| crystal | space group | case | method | remark | ΔE_sub [eV] |
|---|---|---|---|---|---|
| ScBiRu₂O₆ | No. 146 | Mg_Sc defect, 1 out of 4 | PET-OMat-S (machine-learned potential) | - | 2.22 |
| RbCdCO3F | P-6c2 | K substituting for Rb, 1 in 6 | r²SCAN | - | -0.02 |
| HfGeSe | P4/nmm | Cl substituting for Se, 1 in 16 | LDA | doubtful: it includes the strain energy of another functional's geometry | 0.34 |
| Ag2HgSnSTe3 | Cm | Pb substituting for Sn, 1 in 4 | r2SCAN+rVV10 | - | 0.56 |